[r²SCAN] antifluorite potassium monoxide (No. 225), point defect N_{O}: RT width of the acceptor PL band = 0.45 eV, HR factor of the defect = 18.2
[r²SCAN] monoclinic WNiPt (20-1) (No. 11), nonmagnetic calculation: surface energy γ = 2.53 J/m²
[r2SCAN+U] rhombohedral MoTeO6 (01-12) (No. 148), on: cation: H2O adsorption energy at a metal or metalloid cation site = -1.03 eV, NH3 adsorption energy at a metal or metalloid cation site = -1.52 eV, ΔΔE_ads(H2O − NH3) at a metal/metalloid ion site = 0.50 eV
[the study of a defect in HSE06 (with r2SCAN's lattice and size correction)] LiSrLaTeO6 (Pc), O vacancy: donor ionisation energy EC − ED calculated with HSE06 = 3.08 eV, ΔE between deepest V_anion level and nearest band edge (HSE06) = 2.48 eV
[HSE06] monoclinic MoO2 (P21/c): theoretical band-gap energy = 0.00 eV
[HSE06] orthorhombic RbNaSn2O2F6 (No. 62): theoretical smallest direct gap = 4.83 eV, theoretical Eg^SOC = 4.83 eV, density = 4.34 g/cm^3, energy relative to the most stable decomposition products = 86 meV atom⁻¹
[r²SCAN] hexagonal BaPd5 (No. 191): E_form = -0.36 eV per atom
[r2SCAN+rVV10] triclinic BeZr4Ta2Br12 (No. 2): density = 5.71 g/cm^3, energy relative to the most stable decomposition products = 142 meV atom⁻¹, cohesive energy = 4.50 eV per atom
[r2SCAN+rVV10] trigonal GaAl3Ge4As4O24 (No. 147): modulus of elasticity in shear = 137 GPa, modulus of elasticity = 344 GPa
[r²SCAN] tetragonal Ni2CuZn (No. 123): E_form = -0.10 eV per atom
[HSEsol] triclinic Mg7Be15In2Te24 (No. 1), nonmagnetic calculation: theoretical band-gap energy = 0.97 eV
[r²SCAN] trigonal TlHf2N3 (No. 164): bulk elastic modulus = 142 GPa
[r2SCAN+rVV10] tetragonal Sr2YSe3 (No. 139): E_form = -2.22 eV per atom
[r²SCAN] monoclinic K2InGaSeS3 (No. 15): volume per atom = 27.6 Å³ per atom
[r²SCAN] orthorhombic AgAu2Al3O6 (No. 63): E_form = -2.13 eV per atom
[r2SCAN+rVV10] K3NbTeS3 (Pm): net spin moment = 0.00 Bohr magnetons per atom
[r2SCAN+rVV10] hexagonal Sr3Ca3RhPd2 (10-10) (No. 189): surface energy γ = 0.64 J/m²
[r²SCAN] tetragonal NaBa2Sr2SiS4 (No. 82): energy relative to the most stable decomposition products = 53 meV atom⁻¹, cohesive energy = 4.44 eV per atom
[r2SCAN+rVV10] monoclinic SrLaMgFeO6 (No. 8), neutral point defect V_{O}: change in total supercell magnetisation on introducing a vacancy = 1.33 μ_B
[RPBE] tetragonal MgPdAu2 (111) (No. 123), slab: large: energy of hydrogen adsorption with the revised Perdew–Burke–Ernzerhof (RPBE) functional = -0.01 eV, *CO adsorption energy ΔE from RPBE = -0.88 eV, difference in adsorption energy (H minus CO) calculated with the RPBE functional = 0.87 eV
[r2SCAN+U+rVV10] monoclinic Mo9O23F8 (No. 8): volume per atom = 13.3 Å³ per atom
[r²SCAN] Mn3Sb (P63/mmc): maximum magnetic moment on an individual atom = 3.79 μ_B, net magnetization = 0.00 T, modulus of the electron spin polarization P(EF) = 0.00 %, energy change from FM to the most stable non-FM ordering = -25 meV per magnetic atom
[r²SCAN] tetragonal MgPt2Zn (No. 139): theoretical band-gap energy = 0.00 eV
[r2SCANh] monoclinic La8Ga15SbO36 (No. 8): theoretical Eg^SOC = 2.80 eV, density = 5.99 g/cm^3, energy relative to the most stable decomposition products = 117 meV atom⁻¹
[r2SCAN+rVV10] BaPb2TeSe2 (P-3m1): E_form = -1.17 eV per atom
[DD-RSH-CAM with spin-orbit coupling] orthorhombic CsAgHfSe3 (No. 63): theoretical band-gap energy = 1.43 eV
[r²SCAN] tetragonal Mn3Co4Al (105) (No. 139): surface energy γ = 2.53 J/m²
[r²SCAN] monoclinic Sc2Rh3Al9 (20-1) (No. 15): surface energy γ = 1.91 J/m²
[r2SCAN+rVV10] rhombohedral CsBOTe (No. 167): volume per atom = 34.8 Å³ per atom
[r²SCAN] monoclinic Rh3Pt4As8P6 (No. 10): density = 8.64 g/cm^3, energy relative to the most stable decomposition products = 65 meV atom⁻¹, cohesive energy = 4.51 eV per atom, electronic density of states at the Fermi level N(EF) = 0.13 per eV per atom
[r²SCAN] monoclinic Ba16OsW7O40 (No. 8): theoretical band-gap energy = 0.49 eV
[r²SCAN] orthorhombic SrPtO3 (No. 62): area-averaged γ of the equilibrium crystal shape (ECS) = 0.76 J/m², surface area fraction of the dominant form on the equilibrium crystal shape = 61 %, equilibrium crystal shape (ECS) flatness = 1.2, elongation of the equilibrium crystal habit = 2.82, degree of sphericity of the equilibrium crystal habit = 0.78, formation energy at a particle size of 5 nm = -1.608 eV per atom